r2SCAN+rVV10 gives N2H4 on NH-terminated θ-TaN(0001), a complete NH layer occupying the next N sites (not dissociated, surface concentration 1.12E14 cm-2) (remark: an idealized termination) a shortest N-H···N hydrogen bond length, from surface H to acceptor N of 2.17 Å, a largest Δd(N-H) on adsorption of 0.006 Å and a largest change in N-N bond length on adsorption of 0.000 Å. transition-state theory on r2SCAN+rVV10 gives the reaction HfCp(NMe2)3 → Hf(C5H5)(NMe2)2* + NMe2* (HfCp(NMe2)3 = (cyclopentadienyl)tris(dimethylamido)hafnium) at a full inhibitor layer of ethanol (bound by EtOH → C2H5O* + ½ H2; 4.7 per nm²) on bare Cu(111) slab (surface cell area 1.48 nm², p = 10 Pa) (remark: not checked against measurements; a surface atom is drawn up, over an unknown barrier; an unconfirmed saddle; includes a rearrangement of the surface; the inhibitors move aside, over an unknown barrier; the product can fall back, so it assumes a further step that takes 1 s; with estimated vibrations) a log₁₀ of the net reaction rate per surface site (s⁻¹) at 150 °C, side reactions ignored of -22.6, a log₁₀ of the net reaction rate per surface site (s⁻¹) at 250 °C, side reactions ignored of -21.6 and a log₁₀ of the net reaction rate per surface site (s⁻¹) at 350 °C, side reactions ignored of -20.8. LAK on r2SCAN geometries gives a Ga atom (bonded to 4 O; 2.97 Å from the defect) at an O vacancy holding one H (charge +1; as H on metal; the missing O was bonded to 2 Ga and 2 Zn; nearest metals Zn at 1.8 Å, Zn at 2.0 Å, Ga at 2.5 Å, Zn at 3.0 Å and Ga at 3.0 Å) in amorphous Ga-Zn mixed oxide with a molar Ga-to-Zn ratio of 1:1 (remark: such values missed their lab check; a learned potential made the glass) a ⁷¹Ga NMR quadrupolar coupling parameter C_Q of 28.6 MHz. rev-vdW-DF2 predicts that one Si atom filling a monovacancy 2.1 Å beneath the Mo(110) surface (remark: this method missed its lab check on pure metals) has a substitution energy of Si for Mo relative to bulk Si and bulk Mo of -0.32 eV and a segregation energy relative to the equivalent site 4.4 Å below the surface (negative if this site is favored) of 0.12 eV. HISS predicts that nitrogen incorporated in place of oxygen in an amorphous InGaZnO4 network quenched at 3 kelvin per picosecond (O site with d(O–Zn) = 1.98 Å and d(O–In) = 2.15, 2.17, 2.19 Å in the defect-free cell, εF at CBM, μ = ½E(N2) and ½E(O2)) (remark: a learned potential made the glass; not checked against measurements, and a related check on crystals missed; a single hole may be bound too weakly; one site in one model) has an E_f (q = 0) of 5.33 eV. r2SCAN+rVV10 gives a slab model of the monoclinic ZrO2 (010) surface (P21/c, free-standing, 6 cation layers) (1 HF(ads) per side per cell, cell area 27 Å²) (remark: not checked against measurements; sensitive to the arrangement of H) a magnitude of the vacuum-level offset between the two faces of 0.00 eV and an IP − IP_bare (each from the bulk valence band edge and averaged over both faces) of -0.25 eV. ωB97X-D3(BJ) predicts that gaseous Sn(NCO)4⁺ (doublet, cation of: tetrakis(isocyanato)tin) has a min. Sn-N distance (centre to ligand) of 1.934 Å, a max. central atom-ligand distance d(Sn-N) of 2.207 Å, a min ∠N-Sn-N of 94 ° and a largest angle subtended at Sn by two N atoms of 119 °. PW6B95-D3(BJ)//ωB97X-D3(BJ) predicts that the gas-phase abstraction reaction of H atoms with Nb(CH3O)5 to give Nb(CH3O)4(HCHO) and H2 (remark: the same calculation in ωB97M-V missed its lab check on transition metals' reaction enthalpies) has an enthalpy change from reactants to products at 298 K of -52.6 kJ/mol. PBEsol on r2SCAN+rVV10 geometries gives rutile TiO2 with 1 Y for Ti and 1 F for O in 16 formula units (lowest arrangement found, stress-free, space group Cm, the ideal rutile cell's axes a ≤ b) (remark: not checked against measurements; the rutile cell can't hold a distortion that may lower it) an average a-axis dynamical effective charge of titanium of 6.03 e, a bb component of the Born effective charge tensor averaged over Ti sites of 6.03 e, a mean Ti Born charge Z* parallel to the c axis of 7.36 e, an average a-axis dynamical effective charge of yttrium of 4.37 e, a bb component of the Born effective charge tensor averaged over Y sites of 4.37 e and a mean Y Born charge Z* parallel to the c axis of 4.85 e. transition-state theory on rev-vdW-DF2//r2SCAN+rVV10 gives MoO2Cl2 adsorbed on a full inhibitor layer of benzenethiol (bound by PhSH + OH* → C6H5S* + H2O; 2.7 per nm²) on OH-terminated amorphous Al2O3 (7.2 OH nm⁻²) (surface cell area 1.11 nm², p = 10 Pa) (remark: not checked against measurements; one patch of a glass that a learned potential made; the slab has a lower form; with estimated vibrations) a common logarithm of the fraction of sites occupied by the intact molecule at equilibrium at 400 °C, disregarding reactions of -6.6. r2SCAN+rVV10 gives one Sn atom on an ideal, vacancy-free GaSe ML membrane (freestanding) (at the first-order saddle point of the penetration path) an absolute out-of-plane displacement from the sheet mid-plane of 0.00 Å, an atoms-in-molecules (AIM) charge on Sn of 0.41 e, a Hirshfeld-partitioned spin magnetization on Sn of 0.00 Bohr magnetons, a M_tot of 0 Bohr magnetons, a shortest Sn–Se distance d_min of 2.68 Å and a shortest Sn–Ga distance d_min of 2.75 Å. ωB97M-V//ωB97X-D3(BJ) gives the gas-phase dissociation MgHEt⁺ → MgEt⁺ + H (remark: not checked against measurements) a dissociation energy at 0 K of 1.38 eV. transition-state theory on HSE06-D3(BJ)//r2SCAN+rVV10 with a ωB97M-V cluster correction predicts that the reaction O-H* + SiH3Me → O-SiH2Me* + H2 (first ligand exchange) on amorphous SiO2 with 4.1 OH per nm² (1.45 nm² cell) (remark: r2SCAN+rVV10 missed its lab check on barriers; one patch of a glass that a learned potential made) has a decadic logarithm of the rate of passage over the barrier (s⁻¹ per empty site) starting from gas at 1 Torr and 100 °C of -14.5, a decadic logarithm of the rate of passage over the barrier (s⁻¹ per empty site) starting from gas at 1 Torr and 200 °C of -11.2, a decadic logarithm of the rate of passage over the barrier (s⁻¹ per empty site) starting from gas at 1 Torr and 300 °C of -9.0, a decadic logarithm of the rate of passage over the barrier (s⁻¹ per empty site) starting from gas at 1 Torr and 400 °C of -7.5, a log10 of the first-order rate constant in s⁻¹ for barrier crossing from the adsorbed state at 100 °C of -11.2 and a log10 of the first-order rate constant in s⁻¹ for barrier crossing from the adsorbed state at 200 °C of -6.5. LC-ωPBE-D3(BJ)/SMD//B3LYP-D4 with no outer waters gives the aqueous equilibrium [VO2(OH)2]⁻ + H3PO4 ⇌ [VO2(H2PO4)(OH)]⁻ + H2O (ligand, in any protonation state: phosphate) (remark: not checked against measurements, and ωB97M-V/SMD's mean absolute error on binding constants is 8.1 log units) a logarithm of the equilibrium constant (log_10 K) at 25 °C of 5.1. harmonic transition-state theory on r2SCAN+rVV10//rev-vdW-DF2 gives the reaction Cu(CF3C(O)CC(CF3)O)(hfac)* → Cu(hfac)* + CF3C(O)CC(CF3)O* on Al-terminated θ-CuAl2(001) (hfac: hexafluoroacetylacetonate) (remark: the same calculation in rev-vdW-DF2 missed its lab check on barriers; the saddle has no imaginary mode on a rigid slab; the surface itself rearranges; further bonds break past the saddle) a log10(k1/s⁻¹), forward step, T = 200 °C of 4.6, a log10(k1/s⁻¹), forward step, T = 300 °C of 6.2, a log10(k1/s⁻¹), forward step, T = 400 °C of 7.2 and a log10 of the reverse rate constant in s⁻¹ at 300 °C, per site at unit coverages of -1.7. r2SCAN on r2SCAN+rVV10 geometries gives the reaction P-O + NH3 → P-NH2 + H-O of one molecule with one P-O bond in borophosphosilicate glass (BPSG) with 3 B and 2 P atoms per 14 Si atoms (Si28B6P4O75 cell) (average of 3 typical bonds) (remark: barely checked against measurements; the glass is a bond-switching model; probably about 0.2 eV too low, to judge by coupled cluster on molecules; at some sites a higher saddle may lie on the way; at some sites the H passes by way of another atom) a ΔE‡ (relative to the separated gas molecule and glass) of 1.78 eV.